DFT results

* C6H18Cl4N2Pd (P-1): DFT-HSE06 calculated direct gap E_g^dir 2.87 eV, calculated fundamental gap including spin–orbit effects 2.81 eV
* Ca3BeON2 (P4/mmm): DFT-HSE06 calculated direct gap E_g^dir 2.37 eV, calculated fundamental gap including spin–orbit effects 2.28 eV
* SrCaH2Cl2 (P4mm): DFT-HSE06 calculated direct gap E_g^dir 5.00 eV, calculated fundamental gap including spin–orbit effects 5.00 eV
* C8H8Cl2N2 (P21/c): DFT-HSE06 calculated direct gap E_g^dir 4.31 eV, calculated fundamental gap including spin–orbit effects 4.28 eV